{"formula": "FrRaCrF5", "sg": "Pmmm", "xc": "r2SCAN+U+rVV10", "V/N [Å³/atom]": 20.1}
{"formula": "orthorhombic perovskite CaRuO3", "xc": "DFT (r2SCAN)", "magnetic moment [μB/atom]": 0.40}
{"formula": "Cs2Sc2Sn3O10", "sg": "C2/m", "xc": "DFT (r2SCAN)", "computed Eg (direct) [eV]": 2.69}
{"formula": "La2Ni14Si3", "sg": "R32", "xc": "DFT (r2SCAN)", "V/N [Å³/atom]": 12.8}